- ZrNiIr (P6_3/mmc, #194): r2SCAN meta-GGA net magnetic moment 0.00 μB per atom